Computed values

Calculations on Cl_O–V_Al in α-Al2O3 [R-3c, rhombohedral] (charge +1, spin 1/2, about C1 symmetry, nucleus: Al with 5 O at 1.77 to 2.05 Å and 1 Cl at 2.57 Å, 4.8 Å from the atom with the most spin) with PBEsol on HSE06 geometries (remark: the ground state is unsure; the isotropic part lacks core polarization) yield an a_iso(²⁷Al) of -3.75 MHz and a ²⁷Al dipolar hyperfine coupling b (A∥ = a_iso + 2b) of 0.67 MHz.